{"formula": "gaseous GeCl2(OH)2", "xc": "PBE0-D3(BJ)", "Ge-Cl distance (centre to ligand) [Å]": 2.129, "Ge-O distance (centre to ligand) [Å]": 1.737, "intrinsic atomic orbital charge on the central Ge [e]": 1.39, "Bader charge on the central Ge [e]": 2.26}
{"formula": "gaseous GeClBr2⁻", "case": "singlet, anion of: dibromochlorogermyl radical", "xc": "ωB97X-D3(BJ)", "Ge-Cl distance [Å]": 2.279, "Ge-Br distance (center to ligand) [Å]": 2.451, "Br-Ge-Br angle [degrees]": 98, "Br-Ge-Cl angle [degrees]": 97}
{"formula": "product complex of the gas-phase ligand exchange GeCl4 + Al(N(CH3)2)3 → GeCl3N(CH3)2 + Al(N(CH3)2)2Cl", "case": "spin multiplicity 1", "xc": "ωB97X-D3(BJ)", "Ge-Cl distance (bond that the reaction breaks) [Å]": 4.06, "Ge-Cl Mayer bond order (bond that the reaction breaks)": 0.00, "Al-N distance (bond that the reaction breaks) [Å]": 1.94, "Al-N Mayer bond order (bond that the reaction breaks)": 0.68, "Ge-N distance (bond that the reaction forms) [Å]": 2.02, "Ge-N Mayer bond order (bond that the reaction forms)": 0.66}
{"formula": "gaseous GeCl2(C2H4)", "xc": "PBE0-D3(BJ)", "Ge-Cl distance (centre to ligand) [Å]": 2.215, "shortest Ge-C distance (centre to ligand) [Å]": 2.720, "longest Ge-C distance (centre to ligand) [Å]": 2.878, "intrinsic atomic orbital charge on the central Ge [e]": 0.57, "Bader charge on the central Ge [e]": 1.11}
{"formula": "gaseous GeCl2(NHMe2)", "xc": "PBE0-D3(BJ)", "Ge-Cl distance (centre to ligand) [Å]": 2.251, "Ge-N distance (centre to ligand) [Å]": 2.164, "intrinsic atomic orbital charge on the central Ge [e]": 0.51, "Bader charge on the central Ge [e]": 1.11}
{"formula": "first intermediate in the aqueous cleavage of the Ge-Cl bond of Ge(OH)3-Cl by acid hydrolysis with H3O⁺", "case": "3 further explicit waters, etchant at 1 mol/L, associative path; at this point: adduct", "xc": "B3LYP-D4/C-PCM", "Ge-Cl distance (bond to the leaving group) [Å]": 2.273}
{"formula": "the transition state of the gas-phase ligand exchange GeCl4 + SiH(CH3)3 → GeHCl3 + SiCl(CH3)3", "case": "singlet path", "xc": "ωB97X-D3(BJ)", "Ge-Cl distance (breaking bond) [Å]": 2.42, "Ge-Cl Mayer bond order (breaking bond)": 0.58, "Si-H distance (breaking bond) [Å]": 1.76, "Si-H Mayer bond order (breaking bond)": 0.34, "Ge-H distance (forming bond) [Å]": 1.60, "Ge-H Mayer bond order (forming bond)": 0.55}
{"formula": "GeCl4 + HI → GeCl3I + HCl protolysis transition state in the gas phase", "case": "on the singlet potential energy surface", "xc": "ωB97X-D3(BJ)", "Ge-Cl distance (breaking bond) [Å]": 2.37, "Ge-Cl Mayer bond order (breaking bond)": 0.62, "H-I distance (breaking bond) [Å]": 1.93, "H-I Mayer bond order (breaking bond)": 0.42, "Ge-I distance (forming bond) [Å]": 2.79, "Ge-I Mayer bond order (forming bond)": 0.66}